First-principles data

At the TM level, the (001) surface of ScPtAg (space group P4/nmm) (8.7 Å film) (remark: doubtful: it includes the strain energy of another functional's geometry) shows a surface energy of 1.79 J/m².
At the DFT-HSE06 level, Ag substituting for Ru in RuAl2 (space group Fddd) (1 in 8) shows a calculated gap between filled and empty levels of 0.000 eV.
According to DFT-r2SCAN, Na2Cu2ZrS4(001) surface (space group C2/m) (13.0 Å film) has an ionization potential of 2.67 eV.
According to DFT-PBEsol, TaRu2Fe(110) surface (space group Fm-3m) (4.3 Å film) has a surface energy of 2.65 J/m².
At the vdW-DF-cx level, a Pt substitutional on Si (Pt_Si) in Hf3Si2 (space group P4/mbm) (1 in 12) shows a density of states within about 0.4 eV of the Fermi level of 0.707 states/eV per atom.
At the DFT-r2SCAN level, a Ca substitutional on Mg (Ca_Mg) (site 2 of 2) in ordered Mg0.75Cd0.25O (space group Pmn2_1) (1 in 12) shows a lattice constant a of 6.784 Å, a lattice constant b of 5.848 Å, a lattice constant c of 5.286 Å, a mean distance from the doped site to its 4 nearest neighbours of 2.213 Å and a change in volume per atom of 2.374 %.
At the DFT-PBEsol level, YAgSe2(100) surface (space group P-42_1m) (16.6 Å film) shows an electron affinity of 4.72 eV.
According to DFT-r2SCAN, an In substitutional on Mg (In_Mg) (14-fold site) in Ba4Mg3Ag (space group P4/mmm) (1 in 12) has a lattice constant a of 4.243 Å, a lattice constant c of 17.57 Å, a mean distance from the doped site to its 14 nearest neighbours of 3.953 Å and a change in volume per atom of -0.712 %.
At the DFT-PBEsol level, InAu7Ge2(100) surface (space group I4/mmm) (4.3 Å film) shows a density of states within about 0.2 eV of the Fermi level of 0.291 states/eV per atom.
At the DFT-PBEsol level, the (110) surface of Fr2Pd3Te4 (space group Fmmm) (11.9 Å film) shows an electron affinity of 3.31 eV.
According to r2SCAN+SOC, a neutral Ta vacancy (V_Ta) in TiTaRu6 (space group P4/mmm) (32-atom cell, from the pure elements) has a formation energy of 3.70 eV.
According to MACE-MPA-0 (machine-learned potential), KRbSn2S2O (space group C2/m) (remark: doubtful: it relaxed to a cell whose proportions differ from the given one's by over 8%) has a volume of 32.8 Å³ per atom.